Relaxed structures from a DFT study of Ba on Hf's site next to N on O's site in HfO2 (P21/c); on the O site with 3 Hf at 2.04 to 2.14 Å

They can include metastable forms, forms that only their symmetry keeps from distorting, and reference structures, such as a clean host or a free molecule. Many lattices were held, and may come from another functional. Learned potentials proposed many of the starting structures, and made any amorphous part.

A supercell with the defect (1 Ba, 47 Hf, 1 N and 95 O atoms, charge -1), relaxed in r2SCAN:
144
Lattice="-4.2489 10.3633 -5.2169 4.2489 10.3633 5.2169 11.0918 -5.1816 -5.2374" pbc="T T T"
Hf 7.758 5.406 -8.964
O 6.156 6.499 -7.973
O 6.586 3.904 -7.849
O 6.675 8.963 -7.727
O 8.484 0.84 -7.03
O 8.473 6.045 -7.047
O 3.336 6.057 -7.026
O 8.633 11.302 -7.049
Hf 5.066 5.007 -6.768
Hf 5.18 10.139 -6.697
Hf 7.29 2.441 -6.595
O 8.959 3.444 -6.363
Hf 2.164 7.513 -6.269
Hf 7.327 7.545 -6.333
O -1.187 8.567 -6.057
O 3.864 8.675 -6.063
O 9.039 8.652 -6.053
O 9.036 -1.733 -6.04
O 3.898 3.503 -6.014
O 5.582 1.396 -5.506
O 5.692 6.526 -5.375
O 10.875 11.614 -5.368
O 10.843 -3.934 -5.35
O 0.613 6.41 -5.318
O 10.793 6.446 -5.334
O 0.608 11.606 -5.296
O 5.717 11.638 -5.286
O 6.216 4.063 -5.201
O 1.105 9.103 -5.113
O 6.223 9.144 -5.114
N 6.85 1.592 -4.721
O 2.929 6.905 -4.407
O 7.981 7.025 -4.404
O -2.184 12.121 -4.403
O 2.934 12.066 -4.445
O 8.054 12.082 -4.435
Hf 9.801 -2.4 -4.15
Hf 4.645 8.008 -4.154
Hf 9.77 7.979 -4.156
Hf 9.75 13.196 -4.206
Hf 4.755 2.82 -4.138
Hf -0.461 7.981 -4.127
Hf -0.44 13.152 -4.129
Hf 4.656 13.169 -4.138
Ba 9.267 2.458 -4.022
Hf 12.052 0.201 -3.709
Hf 11.905 5.311 -3.717
Hf 1.765 5.379 -3.681
Hf 6.845 5.474 -3.709
Hf 1.744 10.565 -3.692
Hf 6.861 10.606 -3.689
Hf 12.001 10.561 -3.74
Hf 6.84 15.761 -3.708
O 8.693 -0.77 -3.468
Hf 6.835 -0.05 -3.47
O -1.577 9.576 -3.529
O 3.51 4.31 -3.431
O 8.595 4.664 -3.431
O 3.48 9.512 -3.433
O 8.587 9.503 -3.432
O 3.477 14.677 -3.435
O 8.541 14.673 -3.442
O 10.42 11.692 -2.83
O 0.186 6.508 -2.733
O 5.25 6.553 -2.726
O 10.421 6.558 -2.715
O 0.188 11.692 -2.702
O 5.306 11.712 -2.705
O 5.262 16.853 -2.724
O 5.246 1.261 -2.636
O 5.709 -1.424 -2.459
O 10.62 1.132 -2.52
O 0.688 3.837 -2.502
O 5.825 3.839 -2.525
O 0.685 9.011 -2.539
O 5.79 9.049 -2.513
O 10.91 9.037 -2.513
O 0.708 14.189 -2.508
O 5.784 14.21 -2.485
O 10.943 3.907 -2.396
O 7.731 0.965 -1.893
O 2.45 0.82 -1.759
O 2.502 6.03 -1.804
O 12.739 6.065 -1.81
O 2.5 11.223 -1.81
O 7.641 11.253 -1.809
O 2.482 16.367 -1.778
O 7.534 6.077 -1.728
Hf 9.311 10.087 -1.578
Hf 4.162 -0.216 -1.484
Hf -0.868 4.938 -1.535
Hf 4.213 4.966 -1.54
Hf 9.307 5.009 -1.544
Hf -0.876 10.12 -1.524
Hf 4.216 10.152 -1.525
Hf -0.856 15.329 -1.524
Hf 4.209 15.306 -1.519
Hf 1.324 2.387 -1.082
Hf 6.423 2.372 -1.086
Hf 11.568 2.385 -1.104
Hf 11.569 7.55 -1.105
Hf 1.295 7.564 -1.059
Hf 6.379 7.573 -1.09
Hf 1.31 12.707 -1.07
Hf 6.461 12.76 -1.061
Hf 1.32 17.916 -1.106
O 8.162 3.448 -0.857
O 3.067 3.434 -0.827
O 13.289 3.479 -0.835
O 3.076 8.617 -0.831
O 8.13 8.635 -0.823
O 3.044 13.781 -0.823
O -0.101 6.274 -0.156
O 4.853 6.423 -0.114
O 9.972 6.463 -0.116
O 4.883 11.617 -0.108
O 0.307 9.147 0.012
O 0.272 3.85 0.13
O 5.372 3.91 0.091
O 10.447 3.928 0.14
O 5.362 9.125 0.108
O 10.42 9.144 0.112
O 0.261 14.277 0.114
O 5.348 14.274 0.119
O 0.269 19.475 0.071
O 2.095 6.912 0.813
O 7.133 6.93 0.836
O 12.267 6.95 0.826
O 2.045 12.046 0.807
O 7.217 12.097 0.828
O 2.048 17.294 0.838
Hf 3.79 7.994 1.083
Hf 8.848 7.956 1.071
Hf 3.764 13.134 1.071
Hf 5.997 5.38 1.517
Hf 6.021 10.592 1.512
O 2.66 4.305 1.792
O 2.603 9.495 1.792
O 7.729 9.508 1.796
O 2.625 14.666 1.772
O 4.465 6.514 2.479
O 4.438 11.699 2.491
O 4.93 9.025 2.697
Hf 3.362 10.16 3.663
